DFT results

Within HSE06, Cu3Ga3SiTe8 (P-4) is found to have a volume of 28.6 Å³ per atom.
Within r2SCAN+rVV10, beta-NaAlO2 is found to have a volume of 12.2 Å³ per atom.
Within PBEsol, CoGe2 (Cmce) is found to have a bulk modulus of 147 GPa.
Within r2SCAN+rVV10, AgCdGaTe3 (Cc) is found to have a density of 5.89 g/cm³, an energy above competing phases of 15 meV/atom and a cohesive energy of 2.86 eV/atom.
NiIr3(110) (I4/mmm) was studied in r2SCAN, where its surface energy equals 2.76 J/m².
MgAlSi(013) (Pnma) was studied in r2SCAN, where its surface energy equals 0.73 J/m².
CaAlO(BO3) (Ccc2) was studied in r2SCAN, where its shear modulus equals 30 GPa and its Young's modulus equals 81 GPa.
Within r2SCAN, the (110) surface of Ti4N (Cmmm) is found to have a surface energy of 2.19 J/m².
MnFeCo2 (Fm-3m) was studied in r2SCAN, where its shear modulus equals 123 GPa and its Young's modulus equals 306 GPa.
BSe (R-3m) was studied in r2SCAN+rVV10, where its volume equals 16.2 Å³ per atom.
Within r2SCAN with the coupling to phonons, Cu8In (I4/mmm) is found to have a Sommerfeld coefficient γ in r2SCAN, with any correction for spin-orbit coupling of 7.21 mJ/(mol K²).
Y2TeS2 (Immm) was studied in r2SCAN, where its shear modulus equals 25 GPa and its Young's modulus equals 64 GPa.
ordered ScSe0.8S0.2 (I4/m) was studied in PBEsol, where its bulk modulus equals 91 GPa.
Within r2SCAN, CaPdIn2 (Cmcm) is found to have a formation energy of -0.72 eV per atom.
ordered GaSe0.5S0.5 (P-3m1) was studied in r2SCAN+rVV10, where its formation energy equals -0.71 eV per atom.
Within r2SCAN+D4, LaZrRh (P4/nmm) is found to have a density of 7.52 g/cm³, an energy above competing phases of -17 meV/atom and a states at Fermi level of 0.96 per eV per atom.
Within r2SCAN, double perovskite La2MgTiO6 is found to have a net magnetic moment of 0.00 μB per atom.
Within r2SCAN, KScGe2O6 (C2/c) is found to have a calculated band gap of 4.46 eV.
Within r2SCAN, ZrAl2 (Cmmm) is found to have a volume of 18.0 Å³ per atom.
The (103) surface of Ga4SnSb2Te (I-42m) was studied in r2SCAN, where its surface energy equals 0.59 J/m².
Within DD-RSH-CAM with spin-orbit coupling, In5As3Se3 (Pmm2) is found to have a calculated excess of the least direct gap over the band gap by DD-RSH-CAM of 0.00 eV.
The (101) surface of VMo4Si3 (I4/mcm) was studied in r2SCAN, where its work function equals 4.35 eV.
CsNd3Se4 (P63/mmc) was studied in phonons alone in r2SCAN, at 300 K, where its mean free path of electrons at 300 K in r2SCAN equals 2.8 nm.
Y2Zr2N3(101) (C2/m) was studied in r2SCAN, where its work function equals 2.34 eV.
Y4IrIn (F-43m) was studied in r2SCAN, where its volume equals 26.7 Å³ per atom.
Within r2SCAN+rVV10, from the optical spectrum, Ba12In3O4 (Im-3) is found to have a plasma energy of the free electrons of 1.71 eV.
Within r2SCAN, the (10-2) surface of LaAs2 (P21/c) is found to have an ionization potential of 4.41 eV.
Sc3PtCu2(10-12) (P-3m1) was studied in r2SCAN, where its work function equals 3.59 eV.
scheelite LiLuF4(112) was studied in r2SCAN, where its surface energy equals 0.65 J/m².
Y4PtGa3 (Imm2) was studied in r2SCAN, where its volume equals 23.4 Å³ per atom.
Zr4MoC4 (I4/m) was studied in linear response in r2SCAN, where its electron-phonon coupling λ equals 0.48.
Within r2SCAN+rVV10, CsPrS2(0001) (P63/mmc) (remark: may be polar) is found to have a surface energy of 1.27 J/m².